r²SCAN+U run on orthorhombic NiFe2F6 [Cmmm] finished: theoretical smallest valence-to-conduction band separation at the same k-point = 2.90 eV
r²SCAN+U run on CsTlMnCl6 [F-43m] finished: magnetic moment = 0.0 μB per atom
r²SCAN run on hexagonal HfCuSn [P63/mmc] finished: bulk elastic modulus = 128 GPa
r²SCAN run on K3FeO4 [P21/m] finished: magnetic moment = 0.0 μB per atom
r²SCAN+rVV10 run on K2Mg(SeO3)2 [R-3m] finished: modulus of rigidity = 33 GPa, elastic modulus = 83 GPa
r²SCAN+U+rVV10 run on K2VCl6 [I4/mmm] finished: theoretical band gap = 0.9 eV
r²SCAN run on tetragonal Li2Cd2Se3 [P42/nmc] finished: cell volume per atom = 24 Å³ per atom
r²SCAN+D4 run on tetragonal HSCl [P-4] finished: theoretical band gap = 3.3 eV